Computed values

DFT-PBEsol run on Li4S6SiSn in P1, #1, +1.5% [100] uniaxial strain finished: strong-absorption onset (α = 10 μm⁻¹) = 2.715 eV, optical reflectivity at a wavelength of 589 nm = 19.50 %, refractive index at a wavelength of 589 nm = 2.582, extinction coefficient k at 589 nm = 0.000, refractive index at a wavelength of 193 nm = 2.270, extinction coefficient k at 193 nm = 1.496
PBEsol+D3 run on cubic perovskite lanthanum aluminum oxide finished: strong-absorption onset (α = 10 μm⁻¹) = 4.694 eV, optical reflectivity at a wavelength of 589 nm = 14.98 %, refractive index at a wavelength of 589 nm = 2.263, extinction coefficient k at 589 nm = 0.000, refractive index at a wavelength of 193 nm = 2.485, extinction coefficient k at 193 nm = 0.570 [experiment: LaAlO3 (phase not stated): refractive index 4.98 (at 299792 nm, at 1 THz)]
DFT-r2SCAN run on Al6GaN8Sc in P3m1, #156 finished: strong-absorption onset (α = 10 μm⁻¹) = 4.359 eV, optical reflectivity at a wavelength of 589 nm = 14.45 %, refractive index at a wavelength of 589 nm = 2.227, extinction coefficient k at 589 nm = 0.000, refractive index at a wavelength of 193 nm = 2.730, extinction coefficient k at 193 nm = 0.738
DD-r2SCANH run on InSO3H in P-1, on the lattice of InSeO3H finished: strong-absorption onset (α = 10 μm⁻¹) = 5.320 eV, optical reflectivity at a wavelength of 589 nm = 8.802 %, refractive index at a wavelength of 589 nm = 1.844, extinction coefficient k at 589 nm = 0.000, refractive index at a wavelength of 193 nm = 2.064, extinction coefficient k at 193 nm = 0.386
B3LYP run on Ni2In-type strontium fluoride finished: strong-absorption onset (α = 10 μm⁻¹) = 9.731 eV, optical reflectivity at a wavelength of 589 nm = 4.180 %, refractive index at a wavelength of 589 nm = 1.514, extinction coefficient k at 589 nm = 0.000, refractive index at a wavelength of 193 nm = 1.598, extinction coefficient k at 193 nm = 0.000 [experiment: SrF2 (Fm-3m): refractive index 1.43 (single crystal, at 1064 nm)]
HLE17 run on CaTiCl6 in R-3 finished: strong-absorption onset (α = 10 μm⁻¹) = 2.233 eV, optical reflectivity at a wavelength of 589 nm = 22.75 %, refractive index at a wavelength of 589 nm = 2.820, extinction coefficient k at 589 nm = 0.100, refractive index at a wavelength of 193 nm = 0.888, extinction coefficient k at 193 nm = 0.160
DSH run on scandium(III) chloride in Pmmn, #59, using the YCl3 cell parameters finished: strong-absorption onset (α = 10 μm⁻¹) = 6.928 eV, optical reflectivity at a wavelength of 589 nm = 7.240 %, refractive index at a wavelength of 589 nm = 1.736, extinction coefficient k at 589 nm = 0.000, refractive index at a wavelength of 193 nm = 2.156, extinction coefficient k at 193 nm = 0.005
revM11 run on CdMgTe2 in Amm2, #38, +1% [010] uniaxial strain finished: strong-absorption onset (α = 10 μm⁻¹) = 6.521 eV, optical reflectivity at a wavelength of 589 nm = 10.85 %, refractive index at a wavelength of 589 nm = 1.983, extinction coefficient k at 589 nm = 0.000, refractive index at a wavelength of 193 nm = 2.654, extinction coefficient k at 193 nm = 0.073
DFT-HSE06 run on NaCuSe in Cmme, -2% biaxial strain in the (001) plane finished: strong-absorption onset (α = 10 μm⁻¹) = 4.033 eV, optical reflectivity at a wavelength of 589 nm = 15.18 %, refractive index at a wavelength of 589 nm = 2.277, extinction coefficient k at 589 nm = 0.000, refractive index at a wavelength of 193 nm = 1.966, extinction coefficient k at 193 nm = 1.492
r2SCAN+D3(BJ) run on Cl2O2Te in P4/mmm, #123 finished: strong-absorption onset (α = 10 μm⁻¹) = 5.528 eV, optical reflectivity at a wavelength of 589 nm = 10.63 %, refractive index at a wavelength of 589 nm = 1.903, extinction coefficient k at 589 nm = 0.299, refractive index at a wavelength of 193 nm = 1.820, extinction coefficient k at 193 nm = 0.413
DFT-PBEsol run on tetragonal tungstic oxide in P4/ncc, #130 (remark: doubtful: the cell's symmetry or starting geometry may have kept it from a lower structure) finished: strong-absorption onset (α = 10 μm⁻¹) = 1.893 eV, optical reflectivity at a wavelength of 589 nm = 28.44 %, refractive index at a wavelength of 589 nm = 3.062, extinction coefficient k at 589 nm = 0.785, refractive index at a wavelength of 193 nm = 1.186, extinction coefficient k at 193 nm = 0.451 [experiment: WO3 (P21/c): refractive index 2.3]
DFT-r2SCAN run on AuLu2O6Sc in P-1, #2, using the Lu2ScCuO6 cell parameters finished: strong-absorption onset (α = 10 μm⁻¹) = 3.088 eV, optical reflectivity at a wavelength of 589 nm = 17.24 %, refractive index at a wavelength of 589 nm = 2.420, extinction coefficient k at 589 nm = 0.000, refractive index at a wavelength of 193 nm = 2.608, extinction coefficient k at 193 nm = 0.919
DFT-r2SCAN run on Ge3Si4Sn in Cmm2, #35 finished: strong-absorption onset (α = 10 μm⁻¹) = 1.948 eV, optical reflectivity at a wavelength of 589 nm = 42.73 %, refractive index at a wavelength of 589 nm = 4.650, refractive index at a wavelength of 193 nm = 0.895, extinction coefficient k at 193 nm = 2.702
DFT-r2SCAN run on wolframite indium tantalate, (010) biaxial strain, ε = +1% finished: strong-absorption onset (α = 10 μm⁻¹) = 4.630 eV, optical reflectivity at a wavelength of 589 nm = 14.01 %, refractive index at a wavelength of 589 nm = 2.196, extinction coefficient k at 589 nm = 0.000, refractive index at a wavelength of 193 nm = 2.184, extinction coefficient k at 193 nm = 1.484
DFT-r2SCAN run on magnesium telluride in F-43m, #216, -4.5% [111] uniaxial strain finished: strong-absorption onset (α = 10 μm⁻¹) = 4.065 eV, optical reflectivity at a wavelength of 589 nm = 17.57 %, refractive index at a wavelength of 589 nm = 2.443, extinction coefficient k at 589 nm = 0.000, refractive index at a wavelength of 193 nm = 2.195, extinction coefficient k at 193 nm = 2.138
SOGGA11 run on chalcopyrite CuBSe2 in I-42d, -4.5% biaxial strain in the (001) plane, other dimensions held finished: strong-absorption onset (α = 10 μm⁻¹) = 2.556 eV, optical reflectivity at a wavelength of 589 nm = 34.57 %, refractive index at a wavelength of 589 nm = 3.851, extinction coefficient k at 589 nm = 0.095, refractive index at a wavelength of 193 nm = 2.849, extinction coefficient k at 193 nm = 1.903
DFT-PBEsol run on strontium metatantalate in P4/mmm, #123, +2% equibiaxial strain in (001), other strain components zero finished: strong-absorption onset (α = 10 μm⁻¹) = 3.239 eV, optical reflectivity at a wavelength of 589 nm = 18.42 %, refractive index at a wavelength of 589 nm = 2.504, extinction coefficient k at 589 nm = 0.000, refractive index at a wavelength of 193 nm = 0.920, extinction coefficient k at 193 nm = 0.886
GW (G₀W₀@r2SCAN) run on HfO6Sr2Ti in P4/mmm, #123, at 5 gigapascals finished: strong-absorption onset (α = 10 μm⁻¹) = 5.053 eV, optical reflectivity at a wavelength of 589 nm = 12.19 %, refractive index at a wavelength of 589 nm = 2.073, extinction coefficient k at 589 nm = 0.000, refractive index at a wavelength of 193 nm = 1.953, extinction coefficient k at 193 nm = 1.007
DFT-HSE06 run on O6SSb2 in Ccce, #68 finished: strong-absorption onset (α = 10 μm⁻¹) = 4.100 eV, optical reflectivity at a wavelength of 589 nm = 14.41 %, refractive index at a wavelength of 589 nm = 2.224, extinction coefficient k at 589 nm = 0.000, refractive index at a wavelength of 193 nm = 2.442, extinction coefficient k at 193 nm = 1.176
r2SCAN+D3(BJ) run on AuS2Sb in Pnma, #62 finished: strong-absorption onset (α = 10 μm⁻¹) = 1.688 eV, optical reflectivity at a wavelength of 589 nm = 45.10 %, refractive index at a wavelength of 589 nm = 4.574, extinction coefficient k at 589 nm = 1.502, refractive index at a wavelength of 193 nm = 1.757, extinction coefficient k at 193 nm = 1.876
DFT-PBEsol run on Br2Pb3Te2 in C2/m, #12, (001) biaxial strain, ε = +1.5% finished: strong-absorption onset (α = 10 μm⁻¹) = 1.661 eV, optical reflectivity at a wavelength of 589 nm = 47.92 %, refractive index at a wavelength of 589 nm = 4.593, extinction coefficient k at 589 nm = 1.999, refractive index at a wavelength of 193 nm = 1.171, extinction coefficient k at 193 nm = 1.205
DFT-r2SCAN run on C7Si4Ti3 in R3m, #160, at 1.5 gigapascals finished: strong-absorption onset (α = 10 μm⁻¹) = 1.529 eV, optical reflectivity at a wavelength of 589 nm = 33.78 %, refractive index at a wavelength of 589 nm = 3.596, extinction coefficient k at 589 nm = 0.774, refractive index at a wavelength of 193 nm = 2.530, extinction coefficient k at 193 nm = 1.530
mBJ run on Cu2SSiTe3Zn in Pc, #7 finished: strong-absorption onset (α = 10 μm⁻¹) = 2.205 eV, optical reflectivity at a wavelength of 589 nm = 30.32 %, refractive index at a wavelength of 589 nm = 3.412, extinction coefficient k at 589 nm = 0.344, refractive index at a wavelength of 193 nm = 1.893, extinction coefficient k at 193 nm = 2.044
mBJ run on CSe in Pnma, #62, at 0.5 gigapascals finished: strong-absorption onset (α = 10 μm⁻¹) = 3.636 eV, optical reflectivity at a wavelength of 589 nm = 11.63 %, refractive index at a wavelength of 589 nm = 2.035, extinction coefficient k at 589 nm = 0.000, refractive index at a wavelength of 193 nm = 0.859, extinction coefficient k at 193 nm = 0.621